Compound  Symmetry  System  measured  Method  Remark  Result
orthorhombic PdPtGeSi(100) surface  Pmn2₁, #31  d_slab = 7.2 Å  -  PBEsol  -  density of states within about 0.2 eV of the Fermi energy 0.386 states/eV per atom
KNaTaAsO6  F-43m  -  -  PBEsol  -  calculated energy band gap 1.95 eV
rock salt LaSb(110) surface  -  d_slab = 11.4 Å  -  r²SCAN  -  density of states within about 0.2 eV of the Fermi energy 0.305 states/eV per atom
orthorhombic SnTiSrBaO₆  Pmm2, #25  -  -  PBE  doubtful: it includes the strain energy of another functional's geometry  enthalpy of formation -2.53 eV per atom
Cs2SnBrI5  I4mm  -  -  r²SCAN  -  a 8.315 Å; c lattice constant 11.67 Å
trigonal SnSi₂Ge₃  P3m1, #156  -  -  PBEsol  -  volume per atom 23.7 Å³ per atom
rhombohedral HgMgTe₂  R3m, #160  Ag substitutional on Mg, 1 out of 7  -  LDA  -  calculated largest energy gap near the Fermi level 0.215 eV; calculated E_gap (HOMO-LUMO) 0.000 eV
GaAlAs2  Cm  (010) surface, 4.0 Å film  -  PBEsol  -  surface energy 0.62 J/m^2
orthorhombic AlGa₂PAs₂  Imm2, #44  neutral antisite Ga on the Al sublattice, 30-atom host supercell, chemical potentials taken from the elemental phases  -  PET-OMat-S (machine-learned potential)  -  energy of formation 0.36 eV
wurtzite BP  -  Fe substitutional on B, 1 out of 18  -  PBE  -  ΔE_sub 2.70 eV
Si4Sn3Ge  Pm  -  -  PET-MAD-S 1.6 (machine-learned potential)  -  enthalpy of formation 0.13 eV per atom
rhombohedral ZnCaO₂(11-20) surface  R-3m, #166  d_slab = 8.0 Å  -  HSE03  -  calculated minimum direct band gap 2.547 eV
In2TeSe  P1  neutral Te vacancy (site 2 of 4), 32-atom cell, from the pure elements  -  r2SCAN+rVV10  doubtful: it relaxed to a cell whose proportions differ from the given one's by over 8%  energy of formation 1.91 eV
triclinic Sn₂HfSiO₈  P-1, #2  -  -  WC  -  electron effective mass 0.29 m₀
AgMg₂  -  (001)-oriented film, around 10 angstroms thick, outermost magnesium swapped out for zinc  -  optB88-vdW  -  E_vac − E_F 4.12 eV
monoclinic Co₄Fe  C2/m, #12  -  -  PET-OMat-S (machine-learned potential)  -  modulus of rigidity (Hill average) 78.37 GPa; E_Hill 204.3 GPa
rock salt ZrN(001) surface  -  d_slab = 13.7 Å  ZrN (Fm-3m): work function 3.9 eV  PBEsol  -  E_vac − E_F 2.35 eV
hexagonal Na₂Cs  P6₃/mmc, #194  -  -  LDA  -  crystallographic density D_x 2.033 g/cc; mean nearest-neighbor separation 3.920 Å; a 7.419 Å; c lattice constant 12.26 Å; average nearest-neighbor distance around Na (CN = 6) 3.722 Å
rhombohedral ZnMg₃O₄  R-3m, #166  -  -  PBEsol  -  calculated minimum direct band gap 3.295 eV
monoclinic Mo₂Nb₂Se₅Te₃  Pm, #6  neutral vacancy on the Se sublattice (site 5 of 5), 24-atom simulation cell  -  PBE  doubtful: the average over energy may be far from the value at the Fermi level itself, and can even change the other way  density of states within about 0.4 eV of the Fermi energy 0.324 states/eV per atom
Li2PdP2O7  Imma  N substituting for O (site 2 of 3), 1 in 14  -  SevenNet-l3i5 (machine-learned potential)  doubtful: it relaxed to a cell whose proportions differ from the given one's by over 8%  ΔE_sub 3.85 eV
Ti3N2  R-3c  (0001) surface, 9.5 Å film  -  PBEsol  -  E_vac − E_F 4.66 eV
triclinic Ga₃AlTeSeS₂  P1, #1  -  -  LDA  -  calculated energy band gap 1.26 eV
tetragonal SnMg₂SiN₄(100) surface  I-4, #82  d_slab = 9.5 Å  -  PBE  -  surface energy 2.77 J/m^2